Computed values

optB88-vdW//rev-vdW-DF2 gives (CH3)2NNH2* → CH3N(CH2)NH2* + H* on Mo(110) precovered with 8.0 Cl/nm² (supercell area of 1.12 nm²) (remark: the same calculation in rev-vdW-DF2 missed its lab check on clean surfaces' barriers; the barrier may be too high, as the path starts above the reactants' lowest state) a transition-state energy referenced to the vapour-phase reactant of 0.56 eV and a transition-state destabilization relative to the clean surface, both energies referenced to the gas (positive = less stable) of 1.78 eV.
RPBE//rev-vdW-DF2 gives the reaction Ir(Me-amd)(CO)2* → Ir(CH3NC(CH3)NCH2)(CO)2* + H* on Ir(111) precovered with 5.0 C2H5 per nm² (1.61 nm² cell, Me-amd: N,N'-dimethylacetamidinate) a transition-state energy referenced to the vapour-phase reactant of 3.00 eV and a transition-state destabilization relative to the clean surface, both energies referenced to the gas (positive = less stable) of 3.18 eV.
r²SCAN+rVV10//rev-vdW-DF2 predicts that Si2H6* → SiH3SiH2* + H* on Cl-precovered, Si-terminated tetragonal MoSi2(112) (4.8 Cl/nm²) (supercell area of 1.24 nm²) (remark: the same calculation in rev-vdW-DF2 missed its lab check on clean surfaces' barriers; the surface itself rearranges; the layer rearranges into a higher form than its reference, and a lower one may exist; any barrier to entering the layer is left out; only an estimate, as no saddle converged) has a transition-state energy referenced to the vapour-phase reactant of -0.08 eV.
r²SCAN+rVV10//rev-vdW-DF2 predicts that the reaction Rh(acac)(cod)* → Rh(cod)* + acac* on Rh(111) precovered with 2.5 CH3 per nm² (1.57 nm² cell, acac: acetylacetonate, cod: 1,5-cyclooctadiene) (remark: the same calculation in rev-vdW-DF2 missed its lab check on clean surfaces' barriers; the layer rearranges into a higher form than its reference, and a lower one may exist; the search may have missed a lower arrangement of the layer; any barrier to entering the layer is left out; DFT didn't follow the whole path; the slab's lower magnetic state isn't used) has a transition-state energy referenced to the vapour-phase reactant of -2.38 eV.